We ran r²SCAN+U on CoFe₃In₃SnO₁₂ (space group R3) and found that its bulk modulus K is 187 GPa.

We ran r²SCAN+U on ZnCo₃Sb₄O₁₄ (space group P6₃) and found that its bulk modulus K is 112 GPa.